{"formula": "Sc5Zr3N8", "sg": "R-3m", "xc": "r2SCAN+rVV10", "crystal density [g/cm3]": 5.49, "decomposition energy (negative if stable) [meV per atom]": 3, "atomisation energy per atom [eV/atom]": 7.05, "N(EF) [per eV per atom]": 0.21}
{"formula": "Ni5P4", "sg": "P63mc", "xc": "r²SCAN", "crystal density [g/cm3]": 6.46, "decomposition energy (negative if stable) [meV per atom]": -5, "atomisation energy per atom [eV/atom]": 4.59, "N(EF) [per eV per atom]": 0.32}